tetragonal molybdenum dioxide, -1.5% isotropic strain within the (110) plane by HSE06 hybrid DFT => density of electronic states g(E) within roughly 0.2 eV on either side of the Fermi level 0.084 states/eV per atom, spin polarization near the Fermi level 100 %, largest local magnetic moment (spin contribution) 1.395 μ_B
Ta8Nb2MnMo [#139] by SG4 => density of electronic states g(E) within roughly 0.4 eV on either side of the Fermi level 1.066 states/eV per atom
Sr2PbO4 [P21/c] by MACE-MPA-0 (machine-learned potential) => lowest q = 0 optical phonon frequency ν_opt (minus sign if imaginary) -82.05 cm^-1
PtZr3S6Se2 [#166] by HSE06 hybrid DFT => heat of formation -1.27 eV atom⁻¹
NiPt3S4 [#69] by GFN1-xTB (tight binding) (remark: doubtful: it relaxed to a cell whose proportions differ from the given one's by over 8%) => average volume per atom 18.0 Å^3/atom
Cd2Ge3O8 [#12], [100] axis strained uniaxially by -1.2% by DFT (PBEsol) (remark: doubtful) => harmonic average of the effective mass of holes over crystal directions 1.811 m_e
MnPt7 [Cmmm], -1.5% biaxial strain in the (001) plane by r2SCAN meta-GGA => net magnetic moment μ 0.63 μ_B/atom
MgAuBi [#194] by DFT (PBEsol) => heat of formation -0.14 eV atom⁻¹
Pd2Au3CoIn3 [#189], under an applied pressure of 5 GPa by DFT-LDA => density of electronic states g(E) within roughly 0.2 eV on either side of the Fermi level 0.538 states/eV per atom, spin polarization near the Fermi level -36.13 %, largest local magnetic moment (spin contribution) 1.438 μ_B
BiCoO3 (bismuth cobaltite) [#160] by r2SCAN meta-GGA => average volume per atom 11.8 Å^3/atom
Ga4TaNb3O16 [#5], [001] axis strained uniaxially by -3.6% by SCAN => computed bandgap energy 3.70 eV
SrTaNO2 [#26], [010] axis strained uniaxially by +2% by WC => electron effective mass 0.76 m_e